Computed values

Formula & Symmetry & System & Method & Remark & Result \\
\hline
Mo$_4$Al$_4$B$_{15}$C & Cm, no. 8 & - & HSE06 hybrid DFT & - & DOS near E$_F$ (about ±0.4 eV) 0.225 states/eV per atom \\
RaCd$_2$Sb$_2$ & P$\bar{3}$m1, no. 164 & - & r2SCAN meta-GGA & - & ΔH$_f$ -0.64 eV/atom \\
MnCoPtZn & F-43m & Ni substituting for Co, 1 in 8 & GGA-PBEsol & - & DOS near E$_F$ (about ±0.4 eV) 0.625 states/eV per atom; spin polarization near the Fermi level 28.46 %; total spin magnetic moment of the cell 34.55 Bohr magnetons; maximum local spin moment 3.188 Bohr magnetons \\
V$_5$Cr & Cmmm, no. 65 & (100) face, film thickness 4.1 Å & PET-OMat-S (machine-learned potential) & - & surface energy σ 2.50 J/m^2 \\
Sr3TiSnO7 & I4mm & - & r2SCAN meta-GGA & - & volume per atom 13.6 Å³/atom \\
Sr$_4$RhAg$_2$ & C2/m, no. 12 & - & r2SCAN+rVV10 & - & DOS near E$_F$ (about ±0.2 eV) 0.570 states/eV per atom \\
CrNbCN & R3m, no. 160 & (11$\bar{2}$0) face, film thickness 7.6 Å & GGA-PBEsol & - & WF 4.10 eV \\
Ta$_2$Nb$_5$ & R$\bar{3}$m, no. 166 & (0001) face, film thickness 13.3 Å & mBEEF & doubtful: it includes the strain energy of another functional's geometry & surface energy σ 2.61 J/m^2 \\